ωB97X-D3(BJ) gives the gas-phase ligand exchange Ru(CH2CHCH2)2(cod) + SiH2Cl2 ⟶ Ru(CH2CHCH2)Cl(cod) + SiH2ClCH2CHCH2 (cod: 1,5-cyclooctadiene) a d(Ru–Cl) of the new bond in the first product of 2.35 angstrom, a Mayer bond order between the newly bonded Ru and Cl atoms in the first product of 0.82, a q_Ru (Hirshfeld, product 1) of 0.41 e, a Si-C bond length in the second product (bond formed by the reaction) of 1.87 angstrom, a Mayer bond order of the new Si-C bond in the second product of 1.05 and a Hirshfeld charge on Si in the second product of 0.34 e.
ωB97X-D3(BJ) gives the reactant complex (RC) for the ligand-exchange reaction RuHCl(CO)3 + BH3 → RuH2(CO)3 + BH2Cl in the gas phase (singlet state) a scissile Ru–Cl bond distance of 2.36 angstrom, a MBO(Ru–Cl) for the bond broken during the reaction of 0.91, a scissile B–H bond distance of 1.28 angstrom, a MBO(B–H) for the bond broken during the reaction of 0.71, a d(Ru–H) for the bond formed by the reaction of 1.87 angstrom and a Mayer bond order of the new Ru–H bond made by the reaction of 0.27.
ωB97X-D3(BJ) gives an intermediate in the gas-phase exchange of ligands between RuHCl(CO)3 and AlH3 to give RuH2(CO)3 and AlH2Cl (total spin 0, having both the existing and the new bonds) a scissile Ru–Cl bond distance of 2.53 angstrom, a MBO(Ru–Cl) for the bond broken during the reaction of 0.48, a scissile Al–H bond distance of 1.81 angstrom, a MBO(Al–H) for the bond broken during the reaction of 0.35, a d(Ru–H) for the bond formed by the reaction of 1.69 angstrom and a Mayer bond order of the new Ru–H bond made by the reaction of 0.54.